According to r2SCAN, orthorhombic La1 Li1 Pb1 Si1 in Cmcm has a net magnetization of 0.00 μB/atom.

According to r2SCAN, ScReC2 in P63/mmc has a net magnetization of 0.00 μB/atom.

At the r²SCAN+D4 level, rhombohedral Bi3 Lu1 O6 in R3 shows a net magnetization of 0.00 μB/atom.

At the r²SCAN+rVV10 level, tetragonal K1 Pt1 Rb1 in P4/nmm shows a net magnetization of 0.00 μB/atom.

According to r2SCAN, monoclinic Al2 Fe3 Zn1 in C2/m has a net magnetization of 0.00 μB/atom.

According to vdW-DF3-opt2, trigonal Au1 Cd2 F6 Nb1 in P-31m has a net magnetization of 0.00 μB/atom.

At the r²SCAN+rVV10 level, LiGaH4 in Cmcm shows a net magnetization of 0.00 μB/atom.

According to r2SCAN, MoOsB4 in Pmma has a net magnetization of 0.00 μB/atom.

According to r2SCAN, cubic Al1 Lu3 in Pm-3m has a net magnetization of 0.00 μB/atom.

According to optB86b-vdW, rhombohedral Na1 Sb1 Te2 in R-3m has a net magnetization of 0.00 μB/atom.

At the r2SCAN level, triclinic Ba1 S2 Sb2 Se2 in P-1 shows a net magnetization of 0.00 μB/atom.

According to r2SCAN, rhombohedral Li13 Pb3 in R-3m has a net magnetization of 0.00 μB/atom.

According to HSE06, trigonal Ga6 S7 in P3m1 has a net magnetization of 0.00 μB/atom.

According to r2SCAN, orthorhombic F7 Ga1 Zr1 in Cmme has a net magnetization of 0.00 μB/atom.

According to r2SCAN, tetragonal N2 Rh1 Ti4 in I4/mmm has a net magnetization of 0.00 μB/atom.

At the r²SCAN+rVV10 level, orthorhombic Au1 Li1 S1 in Cmcm shows a net magnetization of 0.00 μB/atom.

At the HSE06+D3 level, chalcopyrite AgInSe2 shows a net magnetization of 0.00 μB/atom.

According to r²SCAN+rVV10, monoclinic Ba1 O2 Pb1 in C2/c has a net magnetization of 0.00 μB/atom.

At the PBEsol level, hexagonal P2 Re1 Sn2 in P-6m2 shows a net magnetization of 0.00 μB/atom.

At the r²SCAN+rVV10 level, orthorhombic Cd2 Te3 Zn1 in Cmc2_1 shows a net magnetization of 0.00 μB/atom.

According to r²SCAN+D4, trigonal Bi4 Br6 S3 in P31m has a net magnetization of 0.00 μB/atom.

At the PBEsol level, trigonal Bi1 Li1 Sb2 in P-3m1 shows a net magnetization of 0.00 μB/atom.

According to r²SCAN+D4, LaAgSeCl2 in Cmcm has a net magnetization of 0.00 μB/atom.

At the r²SCAN+rVV10 level, Li2ZnI4 in Pnma shows a net magnetization of 0.00 μB/atom.